Calculated properties

ScIrCoGa in F4̄3m by HSE06 hybrid DFT (remark: doubtful: it includes the strain energy of another functional's geometry) -> E_form -0.67 eV per atom
CuBiO₃ in P2₁/c by DFT (PBEsol) -> E_form -0.86 eV per atom